Calculated properties

| compound | space group | method | result |
|---|---|---|---|
| triclinic ScAsS4 | P-1, No. 2 | PET-OMAD-S+D3(BJ) (machine-learned potential) | shear modulus (Hill average) 21.00 GPa; Young's modulus (Hill average) 51.52 GPa; highest zone-centre vibration of the computed cell 445.3 cm⁻¹; Poisson's ratio (Hill average) 0.226 |
| Ag5Pd3Al | Imm2 | EAM (force field) | shear modulus (Hill average) 37.65 GPa; Young's modulus (Hill average) 103.0 GPa; highest zone-centre vibration of the computed cell 254.2 cm⁻¹; energy of mixing from Pd8Al and Ag8Al in the I4/mmm structure 55.13 meV/atom; Poisson's ratio (Hill average) 0.368; longitudinal speed of sound in a polycrystal 4.208 km/s |